Computed values

Cs3Pb2SnCl9 [P-3m1] by r2SCAN+rVV10 => avg. Bader charge (Cs) 0.90 e, avg. Bader charge (Pb) 1.30 e, avg. Bader charge (Sn) 1.36 e, avg. Bader charge (Cl) -0.74 e
VRh [P4/mmm] by r²SCAN => rigidity modulus 99.0 GPa, modulus of elasticity 263 GPa, lateral contraction ratio ν 0.33, D_calc 9.53 g/cm3, bulk modulus B 254 GPa, A^U 1.1
rubidium copper vanadium chloride RbCuVCl6 [C2, no. 5] by r2SCAN+U+rVV10 => electron DOS mass mde 5.9 m₀, electron effective density of states (Nc) at 300 K 3.6e+20 cm^-3, energy offset of the next same-spin conduction band 0.53 eV, energy separation to the opposite-spin conduction band minimum 1.84 eV, hole effective mass mh* 14 m₀, density-of-states mass md* for holes 8.1 m₀
NaRhF4 [P21/c] by r²SCAN => V/N 12.2 Å³/atom
cerium europium silver telluride CeEuAgTe3 [Cmcm, no. 63] by r2SCAN+rVV10 => enthalpy of formation -1.41 eV/atom
rubidium sodium beryllium oxide Rb2Na4Be2O5 [P4_2/mnm, no. 136] by r²SCAN => calculated lowest direct bandgap 3.19 eV
lithium niobium oxide Li3NbO4 [C2/m, no. 12] by r²SCAN => Pugh ratio (K/G) 2.35, longitudinal elastic wave velocity (vl) 6.30 km/s, vt 3.28 km/s, mean sound speed 3.67 km/s, Debye temperature θD 520 K, κph,min 1.6 W m-1 K-1
Sc2Zr2CBi2 [I4/mmm, no. 139] by r²SCAN => incompressibility 82 GPa
Y4N3S [R-3m, no. 166] by r²SCAN (remark: metallic, and in good metals electrons carry most of the heat) => Pugh ratio (K/G) 1.40, longitudinal elastic wave velocity (vl) 7.09 km/s, vt 4.29 km/s, mean sound speed 4.74 km/s, Debye temperature θD 558 K, κph,min 1.4 W m-1 K-1
CuMgVO4 [Cmcm] by r²SCAN => magnitude of e²qQ/h at the Mg site 1.57 MHz, highest nuclear quadrupole resonance frequency of magnesium 0.449 MHz, electric field gradient Vzz at V -0.52 ×10²¹ V/m², asymmetry parameter of the electric field gradient at V 0.34, magnitude of e²qQ/h at the V site 0.656 MHz, highest nuclear quadrupole resonance frequency of vanadium 0.139 MHz
manganese cobalt gallium silicide Mn2Co4GaSi [R-3m, no. 166] by r²SCAN => logarithmic volume derivative of the magnetic moment 0.47, bulk modulus B 217 GPa
Y-Ir-Pd-Sn compound Y3IrPd2Sn3 [P-62m, no. 189] by r²SCAN => Y 4d partial density of states at the Fermi level per eV per Y atom 0.55, Ir 5d partial density of states at the Fermi level per eV per Ir atom 0.27, Pd 4d partial density of states at the Fermi level per eV per Pd atom 0.13, Sn 5s partial density of states at the Fermi level per eV per Sn atom 0.011, Sn 5p partial density of states at the Fermi level per eV per Sn atom 0.37
Y-Ru-Zn compound Y4RuZn3 [P4/mmm, no. 123], 99Ru Mössbauer effect by r²SCAN => δ(Ru) relative to metallic Ru -0.11 mm/s, Ru quadrupole coupling constant 0.28 mm/s, electric field gradient Vzz at Ru 3.55 ×10²¹ V/m², asymmetry parameter of the electric field gradient at Ru 0.00
Sc-Rh-Zn-Al compound ScRh4ZnAl2 [P4/mmm, no. 123] by r²SCAN => bulk resistivity times mean free path along the axis where the product is largest 24.2 ×10⁻¹⁶ Ω m²
PuTiF6 [P-1] by r2SCAN+U => 6d-projected electron count per Pu site in the occupied bands 0.8, normalized first moment of the occupied Pu 6d projected density of states about the VBM -6.34 eV, 5f-projected electron count per Pu site in the occupied bands 5.2, normalized first moment of the occupied Pu 5f projected density of states about the VBM -0.82 eV, 3d-projected electron count per Ti site in the occupied bands 1.9, normalized first moment of the occupied Ti 3d projected density of states about the VBM -3.65 eV
barium titanium nitride Ba4TiN4 [P-1, no. 2] by r²SCAN => electric field gradient Vzz at Ti -2.88 ×10²¹ V/m², asymmetry parameter of the electric field gradient at Ti 0.97, magnitude of e²qQ/h at the Ti site 17.2 MHz, highest nuclear quadrupole resonance frequency of titanium 3.32 MHz
Rb2K5O2Br3 [I4/mmm] by HSE06 => calculated band gap 2.15 eV
thallium chromium osmium oxide TlCr2OsO8 [Cmmm, no. 65] by r2SCAN+U => avg. Bader charge (Tl) 1.71 e, avg. Bader charge (Cr) 1.96 e, avg. Bader charge (Os) 2.67 e, avg. Bader charge (O) -1.04 e
Ti-Rh-Pt-In compound Ti3RhPtIn3 [P-6, no. 174] by r²SCAN => closest Ti–Rh contact distance 2.65 angstrom, closest Ti–Pt contact distance 2.73 angstrom, closest Rh–In contact distance 2.87 angstrom
V-Fe-Ga compound V4Fe5Ga [P4/mmm, no. 123] by r²SCAN => incompressibility 114 GPa
Ti-Nb-Pt compound TiNbPt14 [P4/mmm, no. 123] by r²SCAN => 3d-projected electron count per Ti site in the occupied bands 2.7, occupied Ti 3d band center relative to the Fermi level -3.04 eV, 4d-projected electron count per Nb site in the occupied bands 4.0, occupied Nb 4d band center relative to the Fermi level -3.89 eV, 5d-projected electron count per Pt site in the occupied bands 8.9, occupied Pt 5d band center relative to the Fermi level -3.52 eV
sodium cobalt sulfide Na5Co2S5 [I4mm, no. 107] by r²SCAN => net magnetization 0.00 μ_B/atom
Sc-Ir-Pt-Sn compound Sc2IrPt3Sn4 [P-4m2, no. 115] by r²SCAN => Im ε_inter at ħω = 0.5 eV 32, Im ε_inter at ħω = 0.75 eV 29, Im ε_inter at ħω = 1 eV 26, Im ε_inter at ħω = 1.25 eV 24, Im ε_inter at ħω = 1.5 eV 28, Im ε_inter at ħω = 2 eV 23
C12H11Br2NO2 [P-1, no. 2] by r2SCAN+rVV10 => first-order pressure coefficient of the electronic gap -94.8 meV/GPa, calculated dE_g/d ln V 1.21 eV, calculated volume deformation potential of the minimum direct band gap 1.21 eV, bulk modulus B 12.8 GPa